Simulation summary

1. MnCu<sub>4</sub>Al<sub>5</sub> in P4/mmm, No. 123: PBEsol+SOC net magnetization 0.10 μB per atom
2. V<sub>3</sub>IrN in Pm-3m, No. 221: r²SCAN E<sub>form</sub> -0.83 eV per atom